Calculated properties

According to HSE06 at r2SCAN's lattice, an O-site vacancy complexed with the H interstitial (V_O–H_i) in monoclinic hafnium oxide (charge -2, at a 4-fold site of O, C1 symmetry) has a bond length H-Hf (the shortest at the defect) of 1.958 Å.